rhombohedral ZrHTeCl (R3m, No. 160) was studied in r²SCAN+rVV10, where its effective mass of holes in the a–b plane equals 0.70 m_e and its c-axis hole effective mass equals 2.0 m_e.